formula & space group & method & result \\
\hline
GaV2O5 & No. 15 & r2SCAN+U & V/N 11.9 Å³ per atom \\
C18H10F12I2N2 & No. 2 & r2SCAN+rVV10 & stiffness matrix element C44 12.6 GPa; stiffness matrix element C55 7.8 GPa; stiffness matrix element C66 10.9 GPa; stiffness matrix element C14 7.0 GPa; stiffness matrix element C15 -5.3 GPa; stiffness matrix element C16 -4.8 GPa \\